Calculated properties

| Formula | System | Theory | Remark | Result |
|---|---|---|---|---|
| α-cristobalite SiO2(101) with 4.9 single silanols per nm² | reaction O-AlMe2* + H2 → O-AlHMe* + CH4 (co-reactant's ligand exchange; following O-H* + AlMe3 → O-AlMe2* + CH4; the grafted Al is bonded to one O and one OH of the surface), 1.63 nm² cell | transition-state theory on HSE06-D3(BJ)//r2SCAN+rVV10 with a CCSD(T) cluster correction | r2SCAN+rVV10 missed its lab check on barriers | base-10 logarithm of the forward reaction rate (s⁻¹ per vacant site) for the gaseous reactant at 1 Torr and 100 °C -21.6; base-10 logarithm of the forward reaction rate (s⁻¹ per vacant site) for the gaseous reactant at 1 Torr and 200 °C -16.0; base-10 logarithm of the forward reaction rate (s⁻¹ per vacant site) for the gaseous reactant at 1 Torr and 300 °C -12.3; base-10 logarithm of the forward reaction rate (s⁻¹ per vacant site) for the gaseous reactant at 1 Torr and 400 °C -9.8 |
| (2×1)-reconstructed Si(100) with OH/H-capped dimers (one of each per dimer), every OH on the same side of the row | etch step (*Si)2(*SiH)Si(OH) + HBr(g) → (*Si)2(*SiH)SiBr + H2O(g) (HBr replacing OH), periodic surface cell, 1.18 nm² in area | transition-state theory on RPBE//r2SCAN+rVV10 | r2SCAN+rVV10 missed its lab check on barriers; a higher saddle may lie on the way; the saddle covers only a later part of the step; the surface is metastable, as it has a lower form | log10 of the rate per vacant site in s⁻¹ for barrier crossing from the gas phase, 1 Torr and 25 °C -10.6; log10 of the rate per vacant site in s⁻¹ for barrier crossing from the gas phase, 1 Torr and 250 °C -5.4; log10 of the rate per vacant site in s⁻¹ for barrier crossing from the gas phase, 1 Torr and 600 °C -2.5 |
| otherwise H-terminated Ge(001)-(2×1) | reaction P(SiH3)3(g) → P(SiH3)2* + SiH3* (dissociative adsorption) at the two atoms of one dimer (bare Ge and bare Ge), slab model with a 2.56 nm² lateral cell | transition-state theory on rev-vdW-DF2//r2SCAN+rVV10 | r2SCAN+rVV10 missed its lab check on barriers | log₁₀ of the rate of crossing the barrier from the gas, per free site, in s⁻¹, at p = 1 Torr and T = 300 °C 4.6; log₁₀ of the rate of crossing the barrier from the gas, per free site, in s⁻¹, at p = 1 Torr and T = 400 °C 3.9; log₁₀ of the rate of crossing the barrier from the gas, per free site, in s⁻¹, at p = 1 Torr and T = 500 °C 3.4; common logarithm of the rate constant in s⁻¹ for the adsorbed reactant to cross the barrier at 300 °C 7.2; common logarithm of the rate constant in s⁻¹ for the adsorbed reactant to cross the barrier at 400 °C 8.0; common logarithm of the rate constant in s⁻¹ for the adsorbed reactant to cross the barrier at 500 °C 8.6 |